According to r2SCAN (on a learned potential's structures, which DFT didn't relax again where its forces were small, with any size correction from that potential's own relaxations), rhombohedral La4Ti3O12 [R-3, No. 148] has a diffusion barrier of interstitial copper along the most favourable path of 1.41 eV. At the r2SCAN (on a learned potential's structures, which DFT didn't relax again where its forces were small, with any size correction from that potential's own relaxations) level, thortveitite (Sc2Si2O7) shows a diffusion barrier of interstitial copper along the most favourable path of 0.616 eV. According to r2SCAN (on a learned potential's structures, which DFT didn't relax again where its forces were small, with any size correction from that potential's own relaxations), orthorhombic Lu3B5O12 [Pmna, No. 53] has a diffusion barrier of interstitial copper along the most favourable path of 3.085 eV. According to r2SCAN+U (on a learned potential's structures, which DFT didn't relax again where its forces were small, with any size correction from that potential's own relaxations), Li2FeScSi4O12 [C2] has a diffusion barrier of interstitial copper along the most favourable path of 0.701 eV. At the r2SCAN (on a learned potential's structures, which DFT didn't relax again where its forces were small, with any size correction from that potential's own relaxations) level, forsterite (Mg2SiO4) [Pnma] shows a diffusion barrier of interstitial copper along the most favourable path of 0.98 eV. According to r2SCAN (on a learned potential's structures, which DFT didn't relax again where its forces were small, with any size correction from that potential's own relaxations), triclinic La8Ga2Ti2O19 [P-1, No. 2] (ion: Cu, by: interstitial, directions: 1) (remark: here with no correction for the supercell's size) has a diffusion barrier of interstitial copper along the most favourable path of 0.681 eV. At the r2SCAN (on a learned potential's structures, which DFT didn't relax again where its forces were small, with any size correction from that potential's own relaxations) level, cubic Ni2GeO4 [Fd-3m, No. 227] shows a diffusion barrier of interstitial copper along the most favourable path of 0.168 eV. At the r2SCAN (on a learned potential's structures, which DFT didn't relax again where its forces were small, with any size correction from that potential's own relaxations) level, VB3 [C2/m] (ion: Cu, by: interstitial, directions: 1) shows a diffusion barrier of interstitial copper along the most favourable path of 1.45 eV. According to r2SCAN (on a learned potential's structures, which DFT didn't relax again where its forces were small, with any size correction from that potential's own relaxations), orthorhombic CsB3O5 [P212121, No. 19] (ion: Cu, by: interstitial, directions: 1) has a diffusion barrier of interstitial copper along the most favourable path of 1.042 eV. At the r2SCAN (on a learned potential's structures, which DFT didn't relax again where its forces were small, with any size correction from that potential's own relaxations) level, monoclinic Ho5Rh2O12 [C2/m, No. 12] shows a diffusion barrier of interstitial copper along the most favourable path of 2.811 eV. At the r2SCAN (on a learned potential's structures, which DFT didn't relax again where its forces were small, with any size correction from that potential's own relaxations) level, cubic Zr3WN6 [Ia-3, No. 206] (ion: Cu, by: interstitial, directions: 1) (remark: here with no correction for the supercell's size) shows a diffusion barrier of interstitial copper along the most favourable path of 0.697 eV. At the r2SCAN (on a learned potential's structures, which DFT didn't relax again where its forces were small, with any size correction from that potential's own relaxations) level, hexagonal LiTaO2 [P63/mmc, No. 194] (ion: Cu, by: interstitial, directions: 1) shows a diffusion barrier of interstitial copper along the most favourable path of 0.101 eV.